MnCrO4 (P2/c) / r²SCAN+U / D(E_F): 0.095 per eV per atom